| formula | space group | system | method | remark | result |
|---|---|---|---|---|---|
| CuPtAl₂ | Cmmm, orthorhombic | - | MACE-MPA-0 (machine-learned potential) | - | lowest optical phonon frequency at Γ (imaginary shown as negative) 67.71 1/cm |
| InGa5As6 | P31m | +3% uniaxial strain along [11-20] | HSE06 | - | calculated minimum direct energy gap 0.760 eV; E_strain 7.406 meV/atom; uniaxial stress (tension positive) 3.314 GPa |
| CaAg₂In | P4/mmm, tetragonal | - | PET-OMAD-S (machine-learned potential) | without LO-TO splitting | highest optical phonon frequency at Γ 204 1/cm |
| TaMo₃ | Immm, orthorhombic | +4.5% shear strain between [010] and [001] | HSE06 | - | electronic DOS in a window of about ±0.2 eV centered on the Fermi energy 0.370 states/eV per atom; average band velocity magnitude at EF 8.394 10⁵ m/s; E_strain 16.42 meV/atom; shear stress τ 7.273 GPa |
| wurtzite MgTe | P63mc | - | LDA | doubtful: it includes the strain energy of another functional's geometry | E − EZB 1.08 meV/atom |
| ordered Mg₀.₄Cd₀.₆S₀.₈Se₀.₂ | Imm2, orthorhombic | -0.75% biaxial strain in the (001) plane | r²SCAN | - | static k value 7.9 |
| ordered CdGe₀.₅Si₀.₅As₁.₅P₀.₅ | P1, triclinic | - | r²SCAN | - | V/N 23.9 A^3/atom |
| InPt2Si2 | C2/m | - | PBEsol | - | lowest optical phonon frequency at Γ (imaginary shown as negative) 56.67 1/cm |
| Mg6Hf2ZrIn3 | C2/m | at 2 GPa | r²SCAN | - | longest Hf bond length in the first coordination shell 3.098 angstrom; volumetric strain -2.600 % |
| MgS | R3m, rhombohedral | - | r²SCAN | - | calculated band gap Eg 4.14 eV |
| MgTlSbCl₆ | P312, trigonal | - | r²SCAN | without LO-TO splitting | highest optical phonon frequency at Γ 280 1/cm |
| ZrW₂S₅Se | Cm, monoclinic | - | rVV10 | - | bulk elastic modulus 45 GPa |